Calculated properties

- an O vacancy near the interface of amorphous Al2O3 on amorphous SiO2, 4.5 Å into the amorphous SiO2 from interface 2, at a site bonded to 2 Si: r2SCAN (remark: one site in one model; not converged with the cell's size; the same calculation in HSE06 missed its lab check) transition level above valence band of amorphous Al2O3 (+2/0) 2.16 eV